First-principles data

amorphous InGaZnO4 (a-InGaZnO4), O atom (bonded to 2 In and 1 Zn at 1.90 to 2.19 Å), defect-free, quenched sample 2 by HSE06 on r2SCAN geometries (remark: such values missed their lab check; a learned potential made the glass) => C_Q (e²qQ/h) of ¹⁷O 4.00 MHz